CsK$_{2}$Br$_{3}$ (cesium potassium bromide) in Immm, (010) slab, 3.4 Å thick film / HISS / E$_{vac}$ − E$_{VBM}$: 6.91 eV
Ba-Pd-Cu compound BaPd$_{2}$Cu$_{3}$ in P6/mmm, neutral Cu monovacancy, supercell of 36 atoms / r²SCAN / mean outward displacement of first-shell atoms from the defect site: 0.091 angstrom / maximum host-atom displacement Δr$_{max}$: 0.181 angstrom
Mn-Pt compound MnPt$_{3}$ in P6$_{3}$/mmc, (0001) slab, 4.5 Å thick film / GAM / net spin moment: 1.26 μB/atom
TiRuP (titanium ruthenium phosphide) in P31m / HSE06 / near-Fermi-level density of states (DOS, window half-width ≈ 0.4 eV): 0.388 states/eV per atom
YbAl2Si2 in P-3m1, (11-20) surface, 16.5 Å film / r2SCAN+SOC (remark: doubtful: it includes the strain energy of another functional's geometry) / surface energy γ: 1.15 J/m^2
NbW5Mo4 in P4/mmm, (110) surface, 6.7 Å film / HISS / computed energy band gap: 0.00 eV
Ca$_{2}$SnO$_{4}$ (calcium tin oxide) in Pbam, Sn-site P, 1 of 4 replaced / PBEsol / energy of substitution: 1.25 eV
Ag2IrF6 in P-31m, Pb substituting for Ag, 16.7% Pb / r²SCAN (remark: doubtful: the cells may differ in a second way, such as a distortion that only some of them made, so their differences needn't come from the stated change) / near-Fermi-level density of states (DOS, window half-width ≈ 0.4 eV): 0.365 states/eV per atom / degree of spin polarisation around E$_{F}$: -66.07 %
Cu$_{2}$GaAsSe$_{4}$(100) slab in I$\bar{4}$2m, 14.2 Å thick film / BEEF-vdW / electron work function: 4.80 eV
W-Mn-Ni compound WMnNi$_{2}$ in I4/mmm / PET-OMat-S (machine-learned potential) / formation enthalpy: -0.05 eV per atom
YbBi$_{2}$O$_{4}$Br in P4/mmm, neutral O monovacancy, supercell of 32 atoms / PBEsol / near-Fermi-level density of states (DOS, window half-width ≈ 0.4 eV): 0.415 states/eV per atom
Be2Hf in P6/mmm, (11-20) surface, 3.8 Å film / r2SCAN+SOC / near-Fermi-level density of states (DOS, window half-width ≈ 0.2 eV): 0.988 states/eV per atom